{"formula": "RhPdCuAl", "sg": "F-43m, No. 216", "xc": "PBEsol", "bulk modulus [GPa]": 200}
{"formula": "TiMo2Al9", "sg": "Fmmm, No. 69", "xc": "PBEsol", "bulk modulus [GPa]": 135}
{"formula": "BaCaAs12", "sg": "Pm", "xc": "PBEsol", "bulk modulus [GPa]": 39}
{"formula": "ordered In0.25Al0.75Bi", "sg": "Cm, No. 8", "xc": "PBEsol", "bulk modulus [GPa]": 41}
{"formula": "ordered Li0.5Na0.5NbO3", "sg": "Pmm2, No. 25", "xc": "MACE-MPA-0 (machine-learned potential)", "bulk modulus [GPa]": 73}
{"formula": "Sc2Ti4C3", "sg": "C2/m, No. 12", "xc": "HSE06", "bulk modulus [GPa]": 117}
{"formula": "RbOsF6", "sg": "R-3m, No. 166", "xc": "HSE12", "bulk modulus [GPa]": 13}
{"formula": "GaSBr", "sg": "Pmn21", "xc": "BEEF-vdW", "bulk modulus [GPa]": 15}
{"formula": "LiZrNO", "sg": "P-6m2, No. 187", "xc": "PBEsol", "bulk modulus [GPa]": 168}
{"formula": "SrPd2SiAs", "sg": "I4mm, No. 107", "xc": "HSE12", "bulk modulus [GPa]": 102}
{"formula": "In4N3P", "sg": "Cm, No. 8", "xc": "PET-OMAD-S (machine-learned potential)", "bulk modulus [GPa]": 104}
{"formula": "NaScS2", "sg": "P-3m1, No. 164", "xc": "PET-OMat-S+D3(BJ) (machine-learned potential)", "bulk modulus [GPa]": 57}
{"formula": "Cu2TlAlS3Se", "sg": "P1", "xc": "PET-MAD-S 1.6 (machine-learned potential)", "bulk modulus [GPa]": 70}
{"formula": "K2SCl4", "sg": "I4/mmm, No. 139", "xc": "PBE0", "bulk modulus [GPa]": 12}
{"formula": "ordered W1.5Mo0.5Co", "sg": "Fmm2, No. 42", "xc": "PET-OMat-S (machine-learned potential)", "bulk modulus [GPa]": 265}
{"formula": "Zr4PdAg", "sg": "Cmmm, No. 65", "xc": "PBEsol", "bulk modulus [GPa]": 124}